Compound, Symmetry, System, Theory, Remark, Work function [eV]
In₂IrO₆, Pnnm, "(001)-oriented surface, 17.4-Å-thick slab", r²SCAN+D3(BJ), -, 5.0
MgPd2As, -, "(001) film, about 8 Å thick (on the ordered crystal's own axes), with Zn for the outermost Mg", DFT-r2SCAN, -, 4.9
CaZnGa3, I-4m2, "(100) surface, 6.2 Å film", DFT-PBEsol, -, 4.0
Ca₂Ga₂Sr, I4/mmm, "(100)-oriented surface, 9.7-Å-thick slab", r²SCAN+SOC, -, 2.6
Rh₈Ta, I4/mmm, "(100)-oriented surface, 8.1-Å-thick slab", DFT-r2SCAN, -, 4.4
Cr₂Mn₃V₄, P3̄m1, "(112̄0)-oriented surface, 8.0-Å-thick slab", HSEsol, -, 4.9
AuSn₄, -, "film, in (010) orientation,, t ≈ 12 Å, outermost Sn atoms replaced with Sb", DFT-HSE06, -, 4.5
ordered W₀.₂₅Mo₀.₇₅Ru, P6̄m2, "(112̄0)-oriented surface, 4.1-Å-thick slab", r²SCAN+SOC, -, 4.0
Nb5Mo4, P-3m1, "(10-10) surface, 7.8 Å film", DFT-HSE06, -, 3.8
AsPd₄, P4̄2₁c, "(001)-oriented surface, 11.3-Å-thick slab", DFT-r2SCAN, -, 4.7
Br₃Np, P6₃/m, "(0001)-oriented surface, 6.5-Å-thick slab", PBEsol+SOC, doubtful, 4.4
Hf2S, P-3m1, "(11-20) surface, 10.3 Å film", HISS+SOC, -, 3.1